DFT results

Within HSE06+D3(BJ)//r²SCAN+rVV10, a supported In6 cluster on low-cristobalite SiO₂(101) covered with OSiMe3 at 2.4 groups/nm² and OH at 2.4 groups/nm² (lowest form found, unreacted with the surface) (remark: the same calculation in r2SCAN+rVV10 missed its lab check; may include a change of the surface itself; includes a change of depth between the clusters) is found to have an energy to split into supported clusters of 4 and 2 atoms of 1.94 eV. a cluster of 6 Mn atoms on the bare RuAl(110) surface (lowest form found, unreacted with the surface) was studied in DFT (PBEsol) (remark: the same calculation in r2SCAN+rVV10 missed its lab check; a larger cell may hold a lower, longer shape), where its energy to split into supported clusters of 4 and 2 atoms equals 0.61 eV.